Simulation summary

compound, case, method, remark, E_def(surface) [eV], ΔE_def of the adsorbate [eV], interaction energy of the deformed adsorbate and surface [eV], nonlocal dispersion contribution to the adsorption energy [eV]
EtSH adsorbed on amorphous SiO2 with 4.1 OH per nm², molecularly adsorbed at 0.69 per nm², r²SCAN+rVV10, "one small patch, and a learned potential made the glass; the surface is metastable, as it has a lower form", 0.07, 0.01, -0.82, -0.28